Calculated properties

| Formula | Space group | Case | Theory | Remark | Result |
|---|---|---|---|---|---|
| a single Cu adatom on Cu(100) with Co in a quarter of its top layer | - | - | transition-state theory on PBEsol | not checked against measurements; the added element's arrangement is assumed; the prefactor is assumed, and may be tenfold off | per-path rate constant for adatom exchange with a surface atom at 25 °C 0.065 s⁻¹; per-path rate constant for adatom exchange with a surface atom at 100 °C 38 s⁻¹; per-path rate constant for adatom exchange with a surface atom at 250 °C 54000 s⁻¹; per-path rate constant for adatom exchange with a surface atom at 400 °C 3e+06 s⁻¹ |
| gaseous SiHMe(OEt)2 | - | name: diethoxy(methyl)silane (DEMS) | r²SCAN-D4//ωB97X-D3(BJ) | not checked against measurements | vertical ionization energy 9.39 eV; AIE 9.03 eV |
| neutral He atom interacting with a neutral Lu atom in vacuum | - | zero of energy at infinitely separated atoms, lowest electronic state obtained | scalar-relativistic MP2 | not checked against measurements | potential energy of interaction with the atoms 0.8 Å apart 51.23 eV; potential energy of interaction with the atoms 0.9 Å apart 33.64 eV; potential energy of interaction with the atoms 1 Å apart 22.51 eV; potential energy of interaction with the atoms 1.1 Å apart 15.15 eV; potential energy of interaction with the atoms 1.2 Å apart 10.21 eV; potential energy of interaction with the atoms 1.3 Å apart 6.896 eV |
| 4H-SiC:As (P63mc, 0.781% of C sites, [As] = 3.8×10²⁰ cm⁻³) | - | r2SCAN cell dimensions of the dopant-free crystal, periodic neutral dopants, h site 4-fold coordinated by Si, local point group 3m, spin-orbit effects excluded | r2SCAN | the same calculation in HSE06 missed its lab check; another form is close in energy, and other methods may prefer it | calculated change in Eg with doping (host-like valence edge to host-like conduction edge) -0.065 eV |
| gaseous Pd(OAc)2⁺ | - | doublet, cation of: bis(acetato)palladium | ωB97X-D3(BJ) | - | zero point energy (ZPE) 2.827 eV |
| gas-phase dissociative electron attachment e⁻ + ZrCl2(NEt2) → ZrCl(NEt2)⁻ + Cl | - | - | PBE0-D3(BJ)//ωB97X-D3(BJ) | not checked against measurements | thermodynamic energy threshold E_thr at 0 K 4.66 eV |
| gas-phase reaction CoH(PF3)4 → CoH(PF3)3 + PF3 | - | - | a collision-limit estimate on PBE0-D3(BJ) with Lindemann falloff | not checked against measurements | log10 of the upper limit to the rate constant in s⁻¹ at 300 °C in 100 Pa of N2 2.6 |
| gas-phase dissociative electron attachment e⁻ + Fe(CO)3(SMe2) → Fe(CO)2(SMe2)⁻ + CO | - | - | B2GP-PLYP-D3(BJ)//ωB97X-D3(BJ) | not checked against measurements; a ground state's spin is unsure; spin-contaminated | thermodynamic energy threshold E_thr at 0 K 1.31 eV |
| gaseous GeCl2(OMe2)⁺ | - | doublet, cation of: dichloro(dimethyl ether)germanium | ωB97X-D3(BJ) | - | center-to-ligand Ge-Cl separation 2.103 Å; germanium–oxygen distance 1.944 Å; Cl–Ge–Cl valence angle 114 degrees; θ(Cl–Ge–O) 102 degrees |
| ZrO2:Ga (12.5 cat%) in the monoclinic P21/c phase with compensating V_O on 3.12% of sites | - | in-plane lattice fixed to the polar phase's (001) plane at +2% biaxial strain, most stable orientation of this phase, one Zr28Ga4O62 special quasirandom structure | r²SCAN+rVV10 | not checked against measurements | mean strain-clamped static permittivity, electronic plus ionic 20.4; out-of-plane static dielectric constant at constant strain, long and twofold axes lying in the film plane 22.6; ⟨ε∞⟩ 4.76; minimum principal value of the static relative permittivity tensor at fixed strain 16.8; middle eigenvalue of the static dielectric tensor at fixed strain 21.7; maximum principal value of the clamped static dielectric tensor (constant strain) 22.8 |
| rutile SnO2 | P4_2/mnm | Os-for-Sn substitution, charge +2, atom: O with 1 Os at 1.87 Å and 2 Sn at 2.25 Å, 1.9 Å from the defect | r²SCAN ΔSCF | such values missed their lab check | O 1s BE shift due to initial-state effects, relative to the perfect lattice 2.15 eV |
| gallium phosphide (GaP) | - | Ga monovacancy, charge -1, spin 1, about C3v symmetry, nucleus: P with 4 Ga at 2.36 to 2.37 Å, 3.91 Å from the atom with the most spin, mean of 3 alike | DD-PBE0 on HSE06 geometries | - | spin density integrated over the atom's Voronoi cell 0.030 electrons |
| electron-capture-induced dissociation of vapor-phase W(C6H6) into C6H6 and W⁻ | - | - | r²SCAN-D4//ωB97X-D3(BJ) | not checked against measurements; a ground state's spin is unsure | thermodynamic energy threshold E_thr at 0 K 1.08 eV |
| CHCHCHCC/RuAl(100) (Al-terminated) | - | - | rev-vdW-DF2 | this method missed its lab check | formation energy relative to CH4(g) and H2(g) 6.85 eV |
| Si0.5Ge0.5(100)-(2×1), initially with one H on each dimer atom, in which 0.8 H per nm² have been swapped for Cl | - | reaction H(surface) + HCl(g) → Cl(surface) + H2(g), simulation cell with a 1.23 nm² cross-section parallel to the surface | RPBE//r²SCAN+rVV10 | r2SCAN+rVV10 missed its lab check on metals; one random arrangement of the alloy | average reaction energy from zero to this coverage -0.66 eV |
| reduced-density amorphous InGaZnO4 (ρ = 4.75 g cm⁻³) | - | O atom (bonded to 2 In, 1 Ga and 1 Zn; 2.44 Å from the defect) at an O vacancy (charge 0; the missing O was bonded to 3 In; nearest metals In at 1.9 Å, In at 2.1 Å, In at 2.4 Å, Ga at 3.3 Å and Ga at 3.6 Å) | HSE06 on r²SCAN geometries | such values missed their lab check; a learned potential made the glass | ¹⁷O quadrupole coupling constant (C_Q) 2.32 MHz |
| aluminum nitride (AlN) | - | B-for-N substitution, -2 charge state, excluding phonon scattering by free carriers, isotropic average | r²SCAN + T-matrix and Boltzmann transport | this method missed its lab check on dopants that give free carriers; the defect's scattering is probably a little low; the change in the bonds probably reaches beyond the atoms calculated | phonon thermal conductivity at 300 K and a defect density of 1 × 10¹⁷ cm⁻³ 344 W m⁻¹ K⁻¹; 300 K lattice thermal conductivity at a defect density of 1E18 cm-3 339 W m⁻¹ K⁻¹; lattice thermal conductivity at 300 K for a defect concentration of 1 × 10¹⁹ cm⁻³ 306 W m⁻¹ K⁻¹; lattice thermal conductivity κL (300 K, 1e20 defects/cm³) 188 W m⁻¹ K⁻¹; 300 K lattice thermal conductivity at a defect density of 1E21 cm-3 67.0 W m⁻¹ K⁻¹ |
| bare amorphous HfO2 | - | ligand transfer O* + TiF4 → O-TiF3* + F*, which hands F to a top Hf atom (originally bonded to 5 O), 1.19 nm² cell | RPBE//r²SCAN+rVV10 | not checked against measurements; a higher saddle may lie on the way; one patch of a glass that a learned potential made | ETS relative to the separated reactants -0.73 eV; reverse barrier 0.21 eV |
| gaseous NbF4(NHMe) | - | name: tetrafluoro(methylamido)niobium | binary-encounter-Bethe (BEB) theory on Hartree-Fock orbitals with an ωB97M-V threshold | not checked against measurements; Hartree-Fock's electronic state may differ from DFT's | maximum total electron-impact ionization cross section 11.4 Å²; electron energy at the ionization cross section maximum 106 eV |
| amorphous In-Ga-Zn oxide (In:Ga:Zn = 1:4:1) | - | O atom (neighbours Ga at 1.98 Å (which has 5 O), In at 2.10 Å (5 O), Ga at 2.13 Å (4 O), In at 2.15 Å (6 O); 2.5 Å from the defect) at an O vacancy holding two H (charge +1; as H2; the missing O was bonded to 1 In and 2 Ga; nearest metals Ga at 2.1 Å, In at 2.5 Å, Ga at 2.6 Å, Ga at 2.9 Å and Ga at 3.4 Å) | HSE06 on r²SCAN geometries | a learned potential made the glass; this form is never the stable one in HSE06 | site-projected s spin magnetisation (PAW sphere) 0.003 electrons; on-site p spin magnetisation within the PAW radius 0.029 electrons |
| bare W(110) | - | reaction HfCl4 → HfCl3* + Cl* at a full inhibitor layer of 2,2,6,6-tetramethyl-3,5-heptanedione (enol) (bound by Hthd → C11H19O2* + ½ H2; 1.3 per nm²), less one molecule per cell,, 1.48 nm² cell, gas at 10 Pa | transition-state theory on optB88-vdW//r²SCAN+rVV10 | not checked against measurements; with estimated vibrations | kB T² d ln k/dT for the reaction from the adsorbed state at 250 °C 0.29 eV; log10(k/s⁻¹) from the adsorbed state at 250 °C 10.3; decadic logarithm of the reverse reaction rate constant, k in s⁻¹, at 250 °C 11.8; log10(r_fwd / s⁻¹) per site at 250 °C, reverse reaction neglected 4.1 |
| reaction CH2C(O)CHC(CH)O* + O* → CH2C(O)CHC(C)O* + OH* on the Co(0001) surface | - | - | r²SCAN+rVV10//rev-vdW-DF2 | the same calculation in rev-vdW-DF2 missed its lab check; its magnetic state may differ from rev-vdW-DF2's | ΔE‡ from the separately adsorbed reactants 1.43 eV |
| α-cristobalite SiO2(101) with 4.9 single silanols per nm² | - | etch step (*O)3SiCl + HF(g) → (*O)2SiClF + *OH (HF breaking the Si-O back bond), 1.63 nm² cell | r²SCAN+rVV10 | - | bond length d_Si–F in the product for the bond formed in the reaction 1.59 Å; bond length d_O–H in the product for the bond formed in the reaction 0.96 Å |
| gaseous [GaH3]2 | - | name: gallium trihydride dimer | binary-encounter-Bethe (BEB) theory on Hartree-Fock orbitals with an ωB97M-V threshold | not checked against measurements | σ_ion (total, electron impact, 12 eV) 0.107 Å²; σ_ion (total, electron impact, 15 eV) 1.23 Å²; σ_ion (total, electron impact, 20 eV) 3.23 Å²; σ_ion (total, electron impact, 30 eV) 5.83 Å²; σ_ion (total, electron impact, 50 eV) 7.75 Å²; σ_ion (total, electron impact, 70 eV) 8.09 Å² |
| neutral S atom interacting with a neutral Hf atom in vacuum | - | zero of energy at infinitely separated atoms, lowest electronic state obtained | scalar-relativistic Hartree-Fock | not checked against measurements; lacks spin-orbit coupling, which matters here | potential energy of interaction with the atoms 0.9 Å apart 202.1 eV; potential energy of interaction with the atoms 1 Å apart 128.2 eV; potential energy of interaction with the atoms 1.1 Å apart 82.57 eV; potential energy of interaction with the atoms 1.2 Å apart 54.07 eV; potential energy of interaction with the atoms 1.3 Å apart 35.86 eV; potential energy of interaction with the atoms 1.4 Å apart 22.88 eV |
| gaseous AsClBr | - | name: bromochloroarsenic | B2GP-PLYP-D3(BJ)//ωB97X-D3(BJ) | not checked against measurements; a ground state's spin is unsure | adiabatic EA 1.78 eV; vertical detachment energy of the anion 1.89 eV |
| gaseous ZrBr2⁺ | - | doublet, cation of: zirconium dibromide | ωB97X-D3(BJ) | - | harmonic wave number ν̃ of vibration 1 of 3 in order of increasing energy 66 cm⁻¹; harmonic wave number ν̃ of vibration 2 of 3 in order of increasing energy 328 cm⁻¹; harmonic wave number ν̃ of vibration 3 of 3 in order of increasing energy 364 cm⁻¹ |
| SiMe4 adsorbed on hydroxylated bixbyite Y2O3(111), with 3.1 bridging OH per nm² | - | 0.52 intact molecules per nm² | HSE06-D3//r²SCAN+rVV10 | not checked against measurements | adsorbate binding energy Eb (more negative = stronger binding) -0.75 eV |
| tetragonal P42/nmc ZrO2 with Gd and Nb substituting 3.12% and 3.12% of the cations, respectively | - | σ = 0, single SQS configuration, Zr30GdNbO64 | r²SCAN+rVV10 | this method missed its lab check | total energy difference with respect to the polar Pca2_1 polymorph 19.5 meV per formula unit |
| nickel silicide (Ni3Si) | Pm-3m | off-center O on the Si site | RPBE | not checked against measurements | formation energy above that of the most favorable O site, at the Ni-rich extreme where the formation energy of a native defect falls to zero 0.00 eV; formation energy above that of the most favorable O site, at the Si-rich extreme where the formation energy of a native defect falls to zero 1.85 eV; ΔEf relative to the most stable O site (midpoint chemical potentials) 0.77 eV |
| gas-phase ion-pair dissociation e⁻ + MnO2Cl → MnOCl⁺ (rearranged) + O⁻ + e⁻ | - | - | B2GP-PLYP-D3(BJ)//ωB97X-D3(BJ) | not checked against measurements; a ground state's spin is unsure; spin-contaminated | thermodynamic energy threshold E_thr at 0 K 12.49 eV |
| interstitial O in amorphous In-Ga-Zn-O with an In:Ga:Zn atomic ratio of 3:2:1 | - | charge 0, as a peroxide ion, with O bonded to Ga at 1.93 Å, In at 2.28 Å, and O bonded to In at 2.25 Å | r2SCAN | a learned potential made the glass | d(O–O) 1.474 Å; maximum harmonic wavenumber ν̃_max of the defect atoms, host held fixed 872 cm⁻¹; mean Bader charge on those oxygen atoms -0.71 e |